formula; space group; method; calculated bandgap [eV]
La2MgCo; Pnma; DFT (r2SCAN); 0.00